Calculated properties

formula; functional; theoretical density [g/cm³]; energy relative to competing phases [meV/atom]; total density of states (TDOS) at EF [per eV per atom]; expt.
1T-tantalum disulphide; vdW-DF3-opt2; 7.15; 21; 0.50; density = 7.16 g/cm³ (1s, x-ray)